Calculated properties

According to GGA-PBE, ReMn2Cu3Al6 (C2/m) (+1.5% uniaxial strain along [001]) has a total magnetic moment per atom of 0.44 Bohr magnetons per atom. According to GGA-PBE, O$_{6}$PbSrTi$_{2}$ (P4/mmm) (in the BaSrTi$_{2}$O$_{6}$ lattice) has a softest optical mode frequency at q = 0 (negative if unstable) of -201.3 cm^-1, a relative permittivity ε$_{r}$ (electronic contribution, averaged over directions) of 7.390 and an isotropically averaged refractive index n(λ → ∞) of 2.719. As measured, Pb0.5Sr0.5TiO3 (alloy) has a refractive index of 2.27 (film, at 532 nm). At the revPBE level, HfTiN2 (P4/nmm) (remark: doubtful: it includes the strain energy of another functional's geometry) shows an enthalpy of formation of -1.50 eV/atom. According to GGA-PBEsol, antiperovskite La3InN (Pm-3m) (-1% biaxial strain in the (001) plane) (remark: without LO-TO splitting) has an ω$_{max}$(Γ) of 331 cm^-1.